{"compound": "TiSn3S8", "space_group": "R-3m", "method": "PW91", "hole mass (harmonic mean over directions) [m_e]": 0.880, "shear modulus (Hill average) [GPa]": 23.12, "Young's modulus (Hill average) [GPa]": 57.55, "elastic constant C11 [GPa]": 67.15, "elastic constant C12 [GPa]": 20.31}
{"compound": "Hf2O8TiZr", "space_group": "Pm", "system": "[001] axis strained by -3.6%, remaining dimensions unchanged", "method": "GGA-PBEsol", "remark": "doubtful", "hole mass (harmonic mean over directions) [m_e]": 2.411, "energy relative to the unstrained cell [meV/atom]": 11.85}
{"compound": "InN5Sc4", "space_group": "R-3m", "method": "DFT-LDA", "hole mass (harmonic mean over directions) [m_e]": 0.383}
{"compound": "ilmenite-type O3SnZn", "space_group": "R-3", "system": "(0001) plane strained biaxially by +3%, remaining dimensions unchanged", "method": "GGA-PBEsol", "remark": "doubtful", "hole mass (harmonic mean over directions) [m_e]": 2.649}
{"compound": "Al4SSe3", "space_group": "P3m1", "method": "rev-vdW-DF2", "hole mass (harmonic mean over directions) [m_e]": 0.461}
{"compound": "Al3GaO6", "space_group": "R-3", "system": "+1% [11-20] uniaxial strain", "method": "GGA-PBEsol", "remark": "doubtful", "hole mass (harmonic mean over directions) [m_e]": 1.912}
{"compound": "ScTaO4", "space_group": "I41/a", "system": "+2.25% shear strain between [110] and [001]", "method": "r2SCAN meta-GGA", "hole mass (harmonic mean over directions) [m_e]": 1.773, "energy relative to the unstrained cell [meV/atom]": 0.236, "shear stress [GPa]": 0.282}
{"compound": "LaNaO6Zr2", "space_group": "P4/mmm", "method": "GGA-PBE", "remark": "doubtful", "hole mass (harmonic mean over directions) [m_e]": 1.647}
{"compound": "HfO8Zr3", "space_group": "Cm", "method": "PBE+U", "remark": "doubtful", "hole mass (harmonic mean over directions) [m_e]": 3.785}
{"compound": "demicheleite-(Cl) (BiClS)", "system": "(001) in-plane biaxial strain of -0.5%", "method": "PBE+D3(BJ)", "hole mass (harmonic mean over directions) [m_e]": 0.768, "energy relative to the unstrained cell [meV/atom]": 0.172, "mean in-plane stress, positive in tension [GPa]": -0.189}
{"compound": "O4TaY", "space_group": "P2_1", "method": "WC", "hole mass (harmonic mean over directions) [m_e]": 1.877}
{"compound": "H4NaRb3", "space_group": "C2", "method": "GGA-PBE", "remark": "doubtful", "hole mass (harmonic mean over directions) [m_e]": 1.753}
{"compound": "CO2", "space_group": "P6_222", "system": "under 12 GPa pressure", "method": "AM05", "remark": "doubtful", "hole mass (harmonic mean over directions) [m_e]": 1.591}
{"compound": "AsNa", "space_group": "P2_12_12_1", "system": "under 3 GPa pressure", "method": "TPSS", "hole mass (harmonic mean over directions) [m_e]": 0.642}
{"compound": "Li3AlH6", "space_group": "R-3", "system": "+3% uniaxial strain along [0001], other dimensions held", "method": "PBE+D3(BJ)", "hole mass (harmonic mean over directions) [m_e]": 0.979}
{"compound": "y-O7Si2Y2", "system": "-1% [100] uniaxial strain", "method": "GGA-PBE", "remark": "doubtful", "hole mass (harmonic mean over directions) [m_e]": 4.362}
{"compound": "gamma-GaSe", "space_group": "R3m", "system": "(0001) in-plane biaxial strain of -2%", "method": "r2SCAN+D3(BJ)", "hole mass (harmonic mean over directions) [m_e]": 0.349, "energy relative to the unstrained cell [meV/atom]": 8.436, "mean in-plane stress, positive in tension [GPa]": -2.763, "experiment": "GaSe (phase not stated): hole mass 0.5 m_e (density-of-states, approximate value, p-type, Hall constant)"}
{"compound": "rutile O2Ti", "space_group": "P4_2/mnm", "system": "(001) in-plane biaxial strain of -0.75%", "method": "GGA-PBEsol", "hole mass (harmonic mean over directions) [m_e]": 2.310, "energy relative to the unstrained cell [meV/atom]": 1.357, "mean in-plane stress, positive in tension [GPa]": -2.830, "experiment": "unstrained O2Ti (anatase, I41/amd): hole mass 0.8 m_e"}
{"compound": "AlGaIn2O6", "space_group": "R3", "method": "GGA-PBEsol", "hole mass (harmonic mean over directions) [m_e]": 1.677}
{"compound": "laffittite (AgAsHgS3)", "system": "(001) plane strained biaxially by -4.5%, remaining dimensions unchanged", "method": "r2SCAN meta-GGA", "hole mass (harmonic mean over directions) [m_e]": 0.809, "energy relative to the unstrained cell [meV/atom]": 32.43, "mean in-plane stress, positive in tension [GPa]": -5.545}
{"compound": "tetragonal NaNbO3", "space_group": "P4/mbm", "system": "+2% biaxial strain in the (110) plane", "method": "GGA-PBE", "remark": "doubtful", "hole mass (harmonic mean over directions) [m_e]": 1.723}
{"compound": "O6PbSr2Zr", "space_group": "Fm-3m", "system": "same cell size and shape as Ba2ZrPbO6", "method": "GGA-PBEsol", "remark": "doubtful", "hole mass (harmonic mean over directions) [m_e]": 1.300}
{"compound": "monoclinic AlNbO4", "system": "(100) in-plane biaxial strain of +1.5%", "method": "optB86b-vdW", "remark": "doubtful", "hole mass (harmonic mean over directions) [m_e]": 3.175}
{"compound": "MgO6Si2Zn", "space_group": "Pmc2_1", "system": "same cell size and shape as MgZnGe2O6", "method": "GGA-PBE", "hole mass (harmonic mean over directions) [m_e]": 5.234}
{"compound": "Li2NbO6V", "space_group": "R3", "method": "GGA-PBE", "remark": "doubtful", "hole mass (harmonic mean over directions) [m_e]": 2.908}
{"compound": "BiLiO6Sn2", "space_group": "R3", "system": "under 4 GPa pressure", "method": "GGA-PBEsol", "hole mass (harmonic mean over directions) [m_e]": 1.602}
{"compound": "Ga5InN6", "space_group": "P3m1", "system": "(0001) in-plane biaxial strain of -0.5%", "method": "r2SCAN meta-GGA", "hole mass (harmonic mean over directions) [m_e]": 0.604, "energy relative to the unstrained cell [meV/atom]": 0.770, "mean in-plane stress, positive in tension [GPa]": -2.046}
{"compound": "PtS4Sn", "space_group": "P-3m1", "system": "(0001) plane strained biaxially by +2.25%, remaining dimensions unchanged", "method": "rVV10", "hole mass (harmonic mean over directions) [m_e]": 1.490}
{"compound": "Cs2Te3", "space_group": "Cmc2_1", "method": "PBE+D3(BJ)", "hole mass (harmonic mean over directions) [m_e]": 1.042}
{"compound": "Li2O6SbTa", "space_group": "R3", "method": "GGA-PBEsol", "hole mass (harmonic mean over directions) [m_e]": 3.890}
{"compound": "CaPbS2", "space_group": "R-3m", "method": "GGA-PBEsol", "hole mass (harmonic mean over directions) [m_e]": 0.312}
{"compound": "CaNb2O6", "space_group": "P4_2/mnm", "system": "(001) in-plane biaxial strain of -3.6%", "method": "r2SCAN meta-GGA", "hole mass (harmonic mean over directions) [m_e]": 2.211, "mean in-plane stress, positive in tension [GPa]": -12.51}